DFT results

When BaRh2GeAs in I4mm (+3% biaxial strain in the (001) plane) is calculated with PBEsol+DMFT, the maximum long-time d-shell magnetic moment in the paramagnetic phase is 0.076 μB, the largest instantaneous d-electron local moment is 1.189 μB and the QP mass enhancement is 1.085.

We ran PBEsol+DMFT on Z-phase CrTaN in P4/nmm and found that its maximum long-time d-shell magnetic moment in the paramagnetic phase is 0.116 μB, its largest instantaneous d-electron local moment is 1.872 μB and its QP mass enhancement is 1.198.

We ran PBEsol+DMFT on Cu5NiCo2 in I4/mmm and found that its maximum long-time d-shell magnetic moment in the paramagnetic phase is 1.491 μB, its largest instantaneous d-electron local moment is 1.774 μB and its QP mass enhancement is 5.187.

When V2Te in P4/nmm is calculated with PBEsol+DMFT, the maximum long-time d-shell magnetic moment in the paramagnetic phase is 0.335 μB, the largest instantaneous d-electron local moment is 1.948 μB and the QP mass enhancement is 1.321.

When Nb3As in Pm-3n is calculated with PBEsol+DMFT, the maximum long-time d-shell magnetic moment in the paramagnetic phase is 0.061 μB, the largest instantaneous d-electron local moment is 1.723 μB and the QP mass enhancement is 1.100.

We ran PBEsol+DMFT on AlCuNiTa in F-43m (on the lattice of TaIrCuAl) and found that its maximum long-time d-shell magnetic moment in the paramagnetic phase is 0.042 μB, its largest instantaneous d-electron local moment is 1.025 μB and its QP mass enhancement is 1.109.

When CoHf2 in I4/mcm is calculated with PBEsol+DMFT, the maximum long-time d-shell magnetic moment in the paramagnetic phase is 0.137 μB, the largest instantaneous d-electron local moment is 1.433 μB and the QP mass enhancement is 1.119.

We ran PBEsol+DMFT on PbNiHf in F-43m and found that its maximum long-time d-shell magnetic moment in the paramagnetic phase is 0.034 μB and its largest instantaneous d-electron local moment is 0.997 μB.

When CoAl in R-3m is calculated with PBEsol+DMFT, the maximum long-time d-shell magnetic moment in the paramagnetic phase is 0.143 μB, the largest instantaneous d-electron local moment is 1.314 μB and the QP mass enhancement is 1.382.

When Ni2CaSrSi2 in P4mm is calculated with PBEsol+DMFT, the maximum long-time d-shell magnetic moment in the paramagnetic phase is 0.069 μB, the largest instantaneous d-electron local moment is 0.964 μB and the QP mass enhancement is 1.127.

When PdPt2Cr in P4/mmm is calculated with PBEsol+DMFT, the maximum long-time d-shell magnetic moment in the paramagnetic phase is 3.697 μB and the largest instantaneous d-electron local moment is 3.902 μB.

We ran PBEsol+DMFT on RhLa2Ge in Amm2 and found that its maximum long-time d-shell magnetic moment in the paramagnetic phase is 0.044 μB, its largest instantaneous d-electron local moment is 1.199 μB and its QP mass enhancement is 1.023.

When RuCoMn2Y2Ge4 in C222 is calculated with PBEsol+DMFT, the maximum long-time d-shell magnetic moment in the paramagnetic phase is 2.867 μB and the largest instantaneous d-electron local moment is 3.176 μB.

When NiPtSi in P42/mmc is calculated with PBEsol+DMFT, the maximum long-time d-shell magnetic moment in the paramagnetic phase is 0.047 μB, the largest instantaneous d-electron local moment is 0.983 μB and the QP mass enhancement is 1.139.

We ran PBEsol+DMFT on MoHfSi in P-62m and found that its maximum long-time d-shell magnetic moment in the paramagnetic phase is 0.241 μB, its largest instantaneous d-electron local moment is 1.757 μB and its QP mass enhancement is 1.135.

We ran PBEsol+DMFT on Al2NiCo2 in R3m and found that its maximum long-time d-shell magnetic moment in the paramagnetic phase is 0.737 μB, its largest instantaneous d-electron local moment is 1.519 μB and its QP mass enhancement is 2.171.

When Ta2NbW5 in P-4m2 is calculated with PBEsol+DMFT, the maximum long-time d-shell magnetic moment in the paramagnetic phase is 0.057 μB, the largest instantaneous d-electron local moment is 1.707 μB and the QP mass enhancement is 1.013.

We ran PBEsol+DMFT on LaRhC2 in Amm2 and found that its maximum long-time d-shell magnetic moment in the paramagnetic phase is 0.023 μB, its largest instantaneous d-electron local moment is 1.252 μB and its QP mass enhancement is 1.044.

When PdRb2F2Br2 in Pmm2 is calculated with PBEsol+DMFT, the maximum long-time d-shell magnetic moment in the paramagnetic phase is 0.010 μB and the largest instantaneous d-electron local moment is 0.821 μB.

When MoCrLa2O8 in C2 is calculated with PBEsol+DMFT, the maximum long-time d-shell magnetic moment in the paramagnetic phase is 1.840 μB and the largest instantaneous d-electron local moment is 2.236 μB.

When CoB in Pnma (+3% biaxial strain in the (010) plane) is calculated with PBEsol+DMFT, the maximum long-time d-shell magnetic moment in the paramagnetic phase is 0.088 μB, the largest instantaneous d-electron local moment is 1.420 μB and the QP mass enhancement is 1.326.

We ran PBEsol+DMFT on NiV5 in P2/m and found that its maximum long-time d-shell magnetic moment in the paramagnetic phase is 0.447 μB, its largest instantaneous d-electron local moment is 1.965 μB and its QP mass enhancement is 1.375.

We ran PBEsol+DMFT on C49 TiSi2 in Cmcm and found that its maximum long-time d-shell magnetic moment in the paramagnetic phase is 0.036 μB, its largest instantaneous d-electron local moment is 1.633 μB and its QP mass enhancement is 1.099.

We ran PBEsol+DMFT on Mo2TaZr in Fm-3m (on the lattice of ZrTaNb2) and found that its maximum long-time d-shell magnetic moment in the paramagnetic phase is 0.217 μB, its largest instantaneous d-electron local moment is 1.797 μB and its QP mass enhancement is 1.119.